With a mean-field microkinetic model on RPBE//rev-vdW-DF2 (worse than guessing on published processes), we obtain for Ru-on-Ru(10-11) thermal ALD (precursor: Ru(acac)2(CO)2, first co-reactant: O2, second co-reactant: H2) (doses: 10 Pa for 2 s then 100 Pa for 10 s then 100 Pa for 10 s, with 5 s purges, acac: acetylacetonate) (remark: this model missed its lab check; the precursor already loosens a ligand as it lands; the model has no sink for the precursor's carbon, so any that stays limits growth; saturation is unsure, as dense layers rebuild the surface; etching; that may be false, as this functional puts deposition too far uphill; etching may be this functional's error) a net Ru gain per ALD cycle at a substrate temperature of 400 °C of -0.60 atoms/nm².